Simulation summary

| Compound | Space group | Theory | Result |
|---|---|---|---|
| Cs2Rb3AtO6 | C2/m | r2SCAN meta-GGA | hole eff. mass (3° from [101]) 6.0 m₀; hole eff. mass (3° from [10$\bar{1}$]) 7.8 m₀; hole mass along the b-axis 20 m₀ |
| BiCa$_2$Rb$_2$As | P4mm | r2SCAN+rVV10 | m$_h$* (ab plane) 1.7 m₀ |
| CoP$_3$O$_9$ | P$\bar{1}$ | r2SCAN+U | hole effective mass at 21° from the c* axis 6.0 m₀; hole eff. mass (9° from [110]) 12 m₀; hole eff. mass (20° from [1$\bar{1}$0]) 20 m₀ |
| PbNa$_2$P$_2$O$_7$ | P$\bar{1}$ | r2SCAN meta-GGA | hole eff. mass (5° from [101]) 2.8 m₀; hole eff. mass (26° from [10$\bar{1}$]) 3.6 m₀; m$_h$* (3° from b*) 19 m₀ |
| CoFeP$_2$O$_8$ | P1 | r2SCAN+U | hole effective mass along [01$\bar{1}$] 2.8 m₀; hole effective mass m$_h$* at 20° from the (100) normal 3.2 m₀; hole effective mass along [111] 10 m₀ |
| C$_{18}$H$_{14}$N$_2$O$_4$S | P$\bar{1}$ | r2SCAN+rVV10 | m*$_h$,∥c 2.8 m₀; effective hole mass along a direction 13° from the a axis 29 m₀ |
| Ba4Zr3O10 | I4/mmm | r2SCAN meta-GGA | m$_h$* (ab plane) 3.5 m₀; m*$_h$,∥c 5.9 m₀ |
| MgCoGaO4 | P4122 | r2SCAN+U | m$_h$* (ab plane) 3.8 m₀; m*$_h$,∥c 9.2 m₀ |
| PdCs$_2$BrCl$_3$ | Amm2 | r2SCAN+rVV10 | hole effective mass along the a axis 4.8 m₀; hole mass along the b-axis 24 m₀; m*$_h$,∥c 25 m₀ |
| CaZn$_2$P$_2$O$_8$ | P$\bar{1}$ | r2SCAN meta-GGA | hole effective mass at 36° from the c* axis 2.9 m₀; hole effective mass m$_h$* at 30° from the (100) normal 10 m₀; hole effective mass m$_h$* at 41° from [010] 17 m₀ |
| GaZnNa$_2$F$_8$ | Cmmm | r2SCAN meta-GGA | hole mass along the b-axis 9.3 m₀; m*$_h$,∥c 14 m₀; hole effective mass along the a axis 22 m₀ |
| GaLaPoO$_6$ | P$\bar{3}$1c | r2SCAN meta-GGA | m$_h$* (ab plane) 3.2 m₀; m*$_h$,∥c 3.7 m₀ |
| C$_{12}$H$_{13}$FO$_4$ | P2$_1$ | r2SCAN+rVV10 | hole mass along the b-axis 3.3 m₀ |
| C$_{22}$H$_{18}$Cl$_4$O$_4$ | C2/m | r2SCAN+rVV10 | hole mass along the b-axis 0.38 m₀; hole effective mass along the a axis 3.5 m₀ |
| (CH$_3$NH$_3$)$_2$KRuBr$_6$ | P$\bar{3}$m1 | r2SCAN+rVV10 | m$_h$* (ab plane) 3.6 m₀; m*$_h$,∥c 10 m₀ |
| RuPdBr$_6$ | C2/m | r2SCAN+rVV10 | hole effective mass along [10$\bar{1}$] 0.37 m₀; hole effective mass along [101] 5.2 m₀; hole mass along the b-axis 18 m₀ |
| InTlAt$_2$ | R$\bar{3}$m | r2SCAN+rVV10 | m$_h$* (ab plane) 0.29 m₀; m*$_h$,∥c 0.26 m₀ |
| HgRb$_2$I$_2$F$_2$ | I4/mmm | r2SCAN+rVV10 | m$_h$* (ab plane) 2.4 m₀; m*$_h$,∥c 9.7 m₀ |
| TeSeO$_4$ | Pmmn | r2SCAN+rVV10 | hole mass along the b-axis 0.81 m₀; m*$_h$,∥c 0.83 m₀; hole effective mass along the a axis 3.7 m₀ |
| C$_4$H$_{18}$CaCl$_2$O$_8$ | C2/c | r2SCAN+rVV10 | effective hole mass along a direction 7° from the a axis 8.9 m₀; hole effective mass at 7° from the c* axis 34 m₀; hole mass along the b-axis 36 m₀ |
| CuBaO$_2$ | Cmcm | r2SCAN meta-GGA | m*$_h$,∥c 0.37 m₀; hole effective mass along the a axis 16 m₀; hole mass along the b-axis 40 m₀ |
| Mg$_2$BaAs$_2$ | Fddd | r2SCAN+rVV10 | hole effective mass along the a axis 0.38 m₀; m*$_h$,∥c 0.45 m₀; hole mass along the b-axis 3.0 m₀ |
| K3Tl2CaO6 | C2/m | r2SCAN meta-GGA | hole mass along the b-axis 2.2 m₀; effective hole mass along a direction 19° from the a axis 2.5 m₀; hole effective mass at 19° from the c* axis 6.0 m₀ |
| SnGa$_4$Te$_7$ | Pmn2$_1$ | r2SCAN+rVV10 | m*$_h$,∥c 0.77 m₀; hole effective mass along the a axis 1.0 m₀; hole mass along the b-axis 9.9 m₀ |